Calculated properties

ScHf2Sb(010) slab (space group #63) by r2SCAN -> work function 2.79 eV